According to LDA, CrIr5 (Cmmm) (spins 120° spiral) has a maximum spin magnetic moment on a single atom of 0.002 Bohr magnetons.
At the PBEsol level, Mg1 O3 V1 (Cmcm) (ε$_{biax}$ = -3% in the (010) plane, all other strains zero) shows a maximum spin magnetic moment on a single atom of 0.983 Bohr magnetons, a 50th-percentile optical transition energy of 6.656 eV, an elastic strain energy of 23.06 meV/atom and a mean biaxial stress (tension positive) of -9.078 GPa.